Simulation summary

Q: What does PW91 give for laffittite (AgHgAsS3)?
A: The effective mass of electrons is 0.56 m₀.

Task: estimate the DFT (PBEsol) result for Pb5STe4 in I4/mmm (at 1.5 GPa) (remark: doubtful: the gap is so narrow that the bands may be inverted).
Answer: effective mass of electrons 0.15 m₀

Q: What does DFT (PBE) give for galena (PbS) in Fm-3m?
A: The effective mass of electrons is 0.15 m₀.
Measurements on it find an electron mass of 0.1 m_e.

Task: estimate the MS2 result for LiCuIn2Se4 in I-4 (under biaxial strain of -0.5% in the (001) plane).
Answer: effective mass of electrons 0.12 m₀